First-principles data

| Crystal | System | Theory | Remark | Free-surface segregation energy from a substitutional site in bulk Al3Sc (negative if bound) (solute on the Al3Sc fracture surface) [eV] |
|---|---|---|---|---|
| Cl substituting for Sc at the metastable form of the coincidence interface of Al3Sc(111) with N-terminated wurtzite AlN(000-1) | one solute atom per 1.16 nm², matched at 4:13 surface cells, rotated by 13.9°, AlN strained by 3.2% and 3.2% | DFT-r2SCAN | not checked against measurements; an idealized interface, with no sites tried inside the AlN; the clean interface may be only metastable; the conductor would break within itself first; the fracture surfaces are metastable | -5.46 |